Simulation summary

PBEsol run on In₂GeSTe₂(110) surface (I4mm), 8.9 Å thick (remark: doubtful: the cell's symmetry or starting geometry may have kept it from a lower structure) finished: density of states N(E) averaged over approximately EF ± 0.2 eV = 0.364 states/eV per atom
LDA run on Pt-In compound Pt₃In (I4/mmm), (100) surface, 6.1 Å thick finished: density of states N(E) averaged over approximately EF ± 0.2 eV = 0.877 states/eV per atom
r²SCAN+SOC run on Ca-Au-Ag-Al compound CaAu₂AgAl₂ (P3̄m1), (112̄0) surface, 11.1 Å thick finished: density of states N(E) averaged over approximately EF ± 0.2 eV = 0.391 states/eV per atom
MS0 run on Y8FeGa2 (C2/m), (110) surface, 9.5 Å film finished: density of states N(E) averaged over approximately EF ± 0.2 eV = 1.108 states/eV per atom
r²SCAN run on hafnium gallium carbide Hf₂GaC (P6₃/mmc), (112̄0) surface, 4.9 Å thick finished: density of states N(E) averaged over approximately EF ± 0.2 eV = 0.787 states/eV per atom
PBEsol run on Ti-Co-Al compound TiCoAl₄ (Amm2), (010) surface, 3.9 Å thick finished: density of states N(E) averaged over approximately EF ± 0.2 eV = 0.736 states/eV per atom
HSE06 run on Sc-Pt-Ga-Al compound ScPtGaAl, (110)-cut slab, ca. 12 Å thick, in the ordered crystal's own setting finished: density of states N(E) averaged over approximately EF ± 0.2 eV = 0.392 states/eV per atom
PBEsol run on Y-Ru-Ag compound Y₆Ru₅Ag, (001)-cut slab, ~7 Å slab cut parallel to {110} of the cubic parent structure, with Rh occupying the outermost Ru sites (remark: doubtful) finished: density of states N(E) averaged over approximately EF ± 0.2 eV = 0.646 states/eV per atom